Simulation summary

ωB97X-D3(BJ) predicts that gaseous FeBr(CO)⁻ (triplet, anion of: bromo(carbonyl)iron) has a Hirshfeld charge on the Fe atom of -0.12 e, a Hirshfeld charge on the Br atom of -0.45 e, a Hirshfeld charge on the carbonyl ligand of -0.42 e, a Hirshfeld spin population on the Fe atom of 2.50, a Hirshfeld spin population on the Br atom of 0.02 and a Hirshfeld spin population on the carbonyl ligand of -0.52. ωB97X-D3(BJ) predicts that gaseous Fe(C4H6) (name: (butadiene)iron) has a Hirshfeld charge on the Fe atom of 0.30 e, a Hirshfeld charge on the butadiene ligand of -0.30 e, a Hirshfeld spin population on the Fe atom of 3.74 and a Hirshfeld spin population on the butadiene ligand of 0.26. ωB97X-D3(BJ) gives gaseous Fe(C2Me2)(CO)3⁻ (doublet, anion of: (2-butyne)tricarbonyliron) a Hirshfeld charge on the Fe atom of -0.09 e, a Hirshfeld charge on the 2-butyne ligand of -0.32 e, a least positive Hirshfeld charge on one carbonyl ligand of -0.21 e, a most positive Hirshfeld charge on one carbonyl ligand of -0.17 e, a Hirshfeld spin population on the Fe atom of 0.99 and a Hirshfeld spin population on the 2-butyne ligand of 0.06. ωB97X-D3(BJ) predicts that gaseous Fe(CO)4 (name: tetracarbonyliron) (remark: a ground state's spin is unsure) has a Hirshfeld charge on the Fe atom of 0.01 e, a least positive Hirshfeld charge on one carbonyl ligand of -0.02 e, a most positive Hirshfeld charge on one carbonyl ligand of 0.02 e, a Hirshfeld spin population on the Fe atom of 1.68, a lowest Hirshfeld spin population on one carbonyl ligand of 0.01 and a highest Hirshfeld spin population on one carbonyl ligand of 0.14. ωB97X-D3(BJ) predicts that gaseous FeOF⁻ (quintet, anion of: fluorooxoiron) has a Hirshfeld charge on the Fe atom of 0.13 e, a Hirshfeld charge on the O atom of -0.68 e, a Hirshfeld charge on the F atom of -0.45 e, a Hirshfeld spin population on the Fe atom of 3.61, a Hirshfeld spin population on the O atom of 0.31 and a Hirshfeld spin population on the F atom of 0.08. ωB97X-D3(BJ) predicts that gaseous FeCpCl⁻ (quartet, anion of: chloro(cyclopentadienyl)iron) has a Hirshfeld charge on the Fe atom of -0.01 e, a Hirshfeld charge on the cyclopentadienyl ligand of -0.52 e, a Hirshfeld charge on the Cl atom of -0.47 e, a Hirshfeld spin population on the Fe atom of 2.84, a Hirshfeld spin population on the cyclopentadienyl ligand of 0.09 and a Hirshfeld spin population on the Cl atom of 0.07. ωB97X-D3(BJ) gives gaseous FeBr⁺ (quintet, cation of: iron monobromide) a Hirshfeld charge on the Fe atom of 0.95 e, a Hirshfeld charge on the Br atom of 0.05 e, a Hirshfeld spin population on the Fe atom of 3.69 and a Hirshfeld spin population on the Br atom of 0.31. ωB97X-D3(BJ) predicts that gaseous FeBr2(CO)4 (name: dibromotetracarbonyliron) has a Hirshfeld charge on the Fe atom of -0.03 e, a Hirshfeld charge on each Br atom of -0.23 e and a Hirshfeld charge on each carbonyl ligand of 0.12 e. ωB97X-D3(BJ) predicts that gaseous Fe(CO)5 (name: pentacarbonyliron) has a Hirshfeld charge on the Fe atom of -0.07 e, a least positive Hirshfeld charge on one carbonyl ligand of -0.01 e and a most positive Hirshfeld charge on one carbonyl ligand of 0.05 e. ωB97X-D3(BJ) gives gaseous FeH2⁻ (quartet, anion of: iron dihydride) a Hirshfeld charge on the Fe atom of -0.44 e, a Hirshfeld charge on each H atom of -0.28 e, a Hirshfeld spin population on the Fe atom of 2.99 and a Hirshfeld spin population on each H atom of 0.01. ωB97X-D3(BJ) gives gaseous FeO2 (name: iron dioxide) (remark: a ground state's spin is unsure) a Hirshfeld charge on the Fe atom of 0.64 e, a Hirshfeld charge on each O atom of -0.32 e, a Hirshfeld spin population on the Fe atom of 3.19 and a Hirshfeld spin population on each O atom of 0.41. ωB97X-D3(BJ) gives gaseous FeF(CO)3⁻ (triplet, anion of: tricarbonylfluoroiron) a Hirshfeld charge on the Fe atom of -0.03 e, a Hirshfeld charge on the F atom of -0.42 e, a Hirshfeld charge on each carbonyl ligand of -0.18 e, a Hirshfeld spin population on the Fe atom of 2.09, a Hirshfeld spin population on the F atom of 0.11 and a Hirshfeld spin population on each carbonyl ligand of -0.07. ωB97X-D3(BJ) gives gaseous FeMe⁺ (quintet, cation of: methyliron) a Hirshfeld charge on the Fe atom of 0.93 e, a Hirshfeld charge on the methyl ligand of 0.07 e, a Hirshfeld spin population on the Fe atom of 3.83 and a Hirshfeld spin population on the methyl ligand of 0.17. ωB97X-D3(BJ) gives gaseous FeBr2(CO) (name: dibromo(carbonyl)iron) a Hirshfeld charge on the Fe atom of 0.34 e, a Hirshfeld charge on each Br atom of -0.25 e, a Hirshfeld charge on the carbonyl ligand of 0.17 e, a Hirshfeld spin population on the Fe atom of 3.61, a Hirshfeld spin population on each Br atom of 0.17 and a Hirshfeld spin population on the carbonyl ligand of 0.04. ωB97X-D3(BJ) predicts that gaseous FeOBr⁺ (quintet, cation of: bromooxoiron) has a Hirshfeld charge on the Fe atom of 0.88 e, a Hirshfeld charge on the O atom of -0.09 e, a Hirshfeld charge on the Br atom of 0.20 e, a Hirshfeld spin population on the Fe atom of 3.29, a Hirshfeld spin population on the O atom of 0.47 and a Hirshfeld spin population on the Br atom of 0.24.